Calculated properties

PET-MAD-S 1.6 (machine-learned potential) predicts that HfTa4NbC6 (P3m1) has a shear modulus (Hill average) of 149.9 GPa, a Young's modulus (Hill average) of 375.6 GPa, an elastic constant C11 of 448.9 GPa, an elastic constant C12 of 136.2 GPa, an elastic constant C13 of 182.9 GPa and an elastic constant C33 of 380.1 GPa.
LDA predicts that Mo₃WSSe₇ (P3m1) has a calculated band gap of 0.59 eV.
PBEsol gives ZnPdHf₄ (Cmmm) a bulk modulus of 133 GPa.
r²SCAN predicts that CuAg (Pm3̄m) has a volume of 14.4 Å³/atom.
PBEsol gives Rb₃TeH (Pm3̄m) a volume of 34.0 Å³/atom.
PBEsol predicts that Lu₄Ba₃O₉ (R3) (+1.5% shear strain between [1-100] and [0001]) has a lowest optical phonon at the zone centre (negative if imaginary) of 32.84 cm⁻¹, a mean electronic relative permittivity of 4.402 and a long-wavelength refractive index (mean over directions) of 2.098.
HISS predicts that ZnPt₂Sc (I4/mmm) has an elastic Debye temperature of 324.7 K.
HSE06+D3(BJ) predicts that SnZr₂S₂Se₄ (P3m1) (-1.2% uniaxial strain along [11-20]) has a calculated smallest direct gap of 1.516 eV, an energy relative to the unstrained cell of 1.349 meV/atom and a uniaxial stress, positive in tension of -1.536 GPa.
vdW-DF2 predicts that VNO2F6 (Cmmm) has a calculated smallest direct gap of 2.739 eV.
WC predicts that MgCdHg2S4 (I-42m) (remark: doubtful: it includes the strain energy of another functional's geometry) has a formation energy of -0.61 eV/atom.
PBEsol predicts that Hg₃Cd₃S₂Se₄ (P3m1) has a lowest optical phonon at the zone centre (negative if imaginary) of 17.90 cm⁻¹, a mean lattice thermal conductivity at 300 K of 1.128 W/(m K), a lattice thermal conductivity across the c axis at 300 K of 1.327 W/(m K) and a mean lattice thermal conductivity at 300 K with a single isotope of each element of 1.137 W/(m K).
PET-OMat-S (machine-learned potential) gives Ga₂Hf₂La (I4/mmm) a formation energy of -0.36 eV/atom.
r²SCAN gives B₃P₂Bi (P3m1) a density of states within about 0.4 eV of the Fermi level of 0.077 states/eV per atom.
r²SCAN gives fcc silver a resistivity at 300 K of 1.8 μΩ cm. In the lab, Ag (Fm-3m) shows a resistivity of 1.6 μΩ cm (300 K).
PBEsol predicts that SnGe₅Si₂ (Cmm2) (+4.5% biaxial strain in the (001) plane, other dimensions held) has a density of states within about 0.2 eV of the Fermi level of 0.051 states/eV per atom, an energy relative to the unstrained cell of 42.01 meV/atom and a mean in-plane stress, positive in tension of 5.737 GPa.
LDA gives Pb₂SnO₄ (P1) a volume of 16.8 Å³/atom.